wurtzite AlN (space group P63mc), Pd on Al's site, charge 0, spin 3/2, about C3v symmetry, nucleus: Al with 4 N at 1.88 to 1.89 Å, 3.11 Å from the atom with the most spin, mean of 3 alike | PBEsol on HSE06 geometries | ²⁷Al nuclear quadrupole coupling constant (NQCC) 2.20 MHz | spin-up minus spin-down electron count in the atom's Voronoi cell 0.009 electrons